Crystal	Space group	System	Functional	Remark	Approximate relative contribution of aluminum to the PDOS at E_F [%]	Approximate relative contribution of argon to the PDOS at E_F [%]
Al	Fm-3m	randomly placed Ar atoms on Al sites, 5.8 per 100 lattice sites	r²SCAN on PBEsol geometries	the lattice partly rebuilt itself on relaxing; a cell changed shape, which a film might not allow	98	2